First-principles data

| Compound | Space group | Theory | Enthalpy of formation [eV per atom] |
|---|---|---|---|
| Li2EuYbSb2 | Pmn21 | DFT (r2SCAN) | -1.08 |
| MnSbF8 | Cc | r2SCAN+U+rVV10 | -2.52 |